trigonal ordered ZnS0.5Se0.5 [P3m1, No. 156], +1% biaxial strain in the (0001) plane by PBEsol → strain energy 1.588 meV atom⁻¹, mean biaxial stress (tension positive) 1.368 GPa
monoclinic Al1 Cu1 La4 O8 [C2/m, No. 12], -2.4% biaxial strain in the (010) plane by MACE-MPA-0 (machine-learned potential) → strain energy 11.19 meV atom⁻¹, mean biaxial stress (tension positive) -5.491 GPa